Calculated properties

r2SCAN + T-matrix and Boltzmann transport predicts that substitutional Ni on the C site in 4H-silicon carbide (1×10²⁰ cm⁻³ neutral defects on carbon k sites in 4H) (remark: this method missed its lab check) has an average phonon-defect scattering rate at 2 THz due to force-constant changes only of 2.6 ns⁻¹, an average phonon-defect scattering rate at 3 THz due to force-constant changes only of 22 ns⁻¹, an average phonon-defect scattering rate at 4 THz due to force-constant changes only of 170 ns⁻¹, an average phonon-defect scattering rate at 6 THz due to force-constant changes only of 230 ns⁻¹, an average phonon-defect scattering rate at 8 THz due to force-constant changes only of 210 ns⁻¹ and an average phonon-defect scattering rate at 12 THz due to force-constant changes only of 140 ns⁻¹.